{"formula": "scheelite-type ZrGeO4", "case": "(001) face, 5.3 Å slab", "xc": "MACE-MPA-0 (machine-learned potential)", "surface energy [J/m2]": 0.87}